A Zn atom (neighbours O at 1.90, 1.92, 2.02 and 2.41 Å; nearest metal In at 3.01 Å; 2.5 Å from the defect) at an O vacancy (charge +2; the missing O was bonded to 2 In and 1 Zn; nearest metals In at 2.2 Å, Zn at 2.5 Å, Ga at 2.9 Å, In at 3.4 Å and Zn at 3.5 Å) in amorphous InGaZnO4 (cooled at 3 K/ps) was studied in HSE06 on r2SCAN geometries (remark: such values missed their lab check; a learned potential made the glass), where its ⁶⁷Zn NMR quadrupolar coupling parameter C_Q equals 40.3 MHz and its EFG asymmetry parameter η equals 0.83.